First-principles data

FeLi2F5 in C2/c by r2SCAN+U -> magnetic moment per atom 0.0 μB/atom
ZrOSe in P2_13 by r2SCAN -> magnetic moment per atom 0.0 μB/atom
Ni3Lu2La2O9 in C2/m by r2SCAN -> magnetic moment per atom 0.0 μB/atom
Pt2Mo-type Ni2V in Immm by r2SCAN -> magnetic moment per atom 0.0 μB/atom
SnInCu3Se5 in P1 by r2SCAN+rVV10 -> magnetic moment per atom 0.0 μB/atom
Co2AsO4Cl in I4_1/amd by r2SCAN+U -> magnetic moment per atom 0.0 μB/atom
KClO4 in P21/m by PBE -> magnetic moment per atom 0.0 μB/atom
SnTiNi2 in P6_3/mmc by r2SCAN -> magnetic moment per atom 0.0 μB/atom
Ag2IBr in P4/mmm by r2SCAN+rVV10 -> magnetic moment per atom 0.0 μB/atom
Y2SrS4 in Cmcm by r2SCAN -> magnetic moment per atom 0.0 μB/atom
Mn7CuO12 in P1 by r2SCAN -> magnetic moment per atom 0.2 μB/atom
MoLiRb2F6 in Fm-3m by r2SCAN+U (remark: the magnetic order is undecided) -> magnetic moment per atom 0.0 μB/atom
LaBi in Fm-3m by r2SCAN -> magnetic moment per atom 0.0 μB/atom
Hg2Na3 in P4_2/mnm by r2SCAN -> magnetic moment per atom 0.0 μB/atom
YNaS2 in R-3m by r2SCAN -> magnetic moment per atom 0.0 μB/atom
PdNa2H4 in I4/mmm by PBE0 -> magnetic moment per atom 0.0 μB/atom
Zr2InF9 in P321 by PBE -> magnetic moment per atom 0.0 μB/atom
half-Heusler TbNiSb in F-43m by r2SCAN (remark: 4f moments left out) -> magnetic moment per atom 0.0 μB/atom
Fe4LaAs2 in P4_2/mnm by r2SCAN -> magnetic moment per atom 1.5 μB/atom
TaCl4 in C2/m by r2SCAN -> magnetic moment per atom 0.0 μB/atom
CePa2O7 in R-3m by r2SCAN+U -> magnetic moment per atom 0.0 μB/atom
LiCd2AlS4 in I-42m by HSEsol -> magnetic moment per atom 0.0 μB/atom
PbSbO2Cl in Cmcm by HSE06+D3 -> magnetic moment per atom 0.0 μB/atom
ZrAsTe in Immm by r2SCAN+rVV10 -> magnetic moment per atom 0.0 μB/atom